DFT-PBEsol run on Cd3SnSe4 (space group I-42m), (100) facet, 15.6 Å film finished: valence band maximum below the vacuum level = 4.94 eV
r2SCAN+D3(BJ) run on Sr5CaO6 (space group C2/m), (010) facet, 16.1 Å film finished: valence band maximum below the vacuum level = 3.13 eV
rev-vdW-DF2 run on ZrPtSe2Te2 (space group Cm), sheet, 1 layer (remark: doubtful) finished: valence band maximum below the vacuum level = 5.01 eV
DFT-PBEsol run on Ga2SSeTe (space group Cc), (010) surface, 10.3 Å film finished: valence band maximum below the vacuum level = 5.23 eV
hybrid DFT (HSE06) run on NaAg2TlSe2 (space group P-3m1), (11-20) facet, 11.1 Å film finished: valence band maximum below the vacuum level = 4.97 eV
DFT (LDA) run on InGa4P5 (space group R3m), (11-20) facet, 5.9 Å film finished: valence band maximum below the vacuum level = 5.41 eV
HISS run on uranyl metaborate (UB2O6), Zn atom occupying a B lattice site in a sheet, sublattice concentration 1/6 (remark: doubtful) finished: valence band maximum below the vacuum level = 9.56 eV
DFT (r2SCAN) run on Ge5SSe3Te (space group R3m), (11-20) facet, 7.9 Å film finished: valence band maximum below the vacuum level = 5.08 eV
HSE06@PBE run on ilmenite zinc metastannate, (0001) facet, 9.4 Å film finished: valence band maximum below the vacuum level = 8.19 eV
HISS+SOC run on InAlAsSb (space group P3m1), (11-20) facet, 8.6 Å film finished: valence band maximum below the vacuum level = 5.43 eV
hybrid DFT (HSE06) run on Fr2NaAsBr6 (space group Fm-3m), (110) facet, 11.7 Å film finished: valence band maximum below the vacuum level = 6.54 eV
HISS run on CdSnZnO3 (space group P2_1/m), (010) facet, 8.8 Å film finished: valence band maximum below the vacuum level = 5.95 eV
HISS run on Na4InBr5, (100) film, about 14 Å thick ({310} on the underlying cubic axes), with Ag for the outermost Na finished: valence band maximum below the vacuum level = 5.12 eV
DFT-PBEsol run on copper aluminium diselenide (CuAlSe2) (space group R3m), (11-20) facet, 7.9 Å film finished: valence band maximum below the vacuum level = 5.25 eV
optB86b-vdW run on Ca2Cu2PAs (space group P-6m2), (11-20) surface, 4.1 Å film finished: valence band maximum below the vacuum level = 4.01 eV
DFT (LDA) run on Ca3W2N6 (space group I4/mmm), (101) facet, 3.8 Å film finished: valence band maximum below the vacuum level = 4.65 eV
hybrid DFT (HSE06) run on BaMgBiH (space group P3m1), (11-20) facet, 4.8 Å film finished: valence band maximum below the vacuum level = 3.95 eV
MVS run on In3P2As (space group Cc), (010) surface, 6.3 Å film finished: valence band maximum below the vacuum level = 5.64 eV
rVV10 run on AgHS (space group Aem2), sheet, 4 layers finished: valence band maximum below the vacuum level = 5.41 eV
HSE12s run on Mg2C3 (space group Pnnm), (100) surface, 7.9 Å film finished: valence band maximum below the vacuum level = 4.91 eV
DFT-PBEsol run on Y2SSeH2 (space group P-3m1), (11-20) facet, 9.4 Å film finished: valence band maximum below the vacuum level = 4.76 eV
PBEsol+D3(BJ) run on Ba2CdZnO2S2 (space group P3m1), (11-20) facet, 10.2 Å film finished: valence band maximum below the vacuum level = 4.10 eV
HSE12s run on tetragonal yttrium niobate, (101) facet, 4.7 Å film finished: valence band maximum below the vacuum level = 6.95 eV
TM run on Ga2TeS (space group P-3m1), sheet, 1 layer (remark: doubtful) finished: valence band maximum below the vacuum level = 4.84 eV
DFT (r2SCAN) run on rock-salt SrS (space group Fm-3m), (110) surface, 10.6 Å film finished: valence band maximum below the vacuum level = 4.18 eV
WC run on HgZn2SSe2 (space group Cm), (010) facet, 4.0 Å film finished: valence band maximum below the vacuum level = 5.72 eV
HLE16 run on Ca2MnI6, sheet finished: valence band maximum below the vacuum level = 8.15 eV
DFT-PBEsol run on In5PAs2Sb2 (space group Imm2), (100) facet, 8.8 Å film finished: valence band maximum below the vacuum level = 4.83 eV
hybrid DFT (HSE06) run on Ca2ZnNAs (space group P2_1/m), (100) facet, 6.3 Å film finished: valence band maximum below the vacuum level = 2.74 eV
optPBE-vdW run on Pb4SSe2Te (space group R3m), (11-20) surface, 10.8 Å film finished: valence band maximum below the vacuum level = 4.84 eV
hybrid DFT (HSE06) run on LiZnCl3, point defect Va_Li^0 in a sheet, 40-atom cell (remark: doubtful) finished: valence band maximum below the vacuum level = 8.34 eV
HSEsol run on Ba3SiCl2 (space group Immm), (100) facet, 4.7 Å film finished: valence band maximum below the vacuum level = 2.26 eV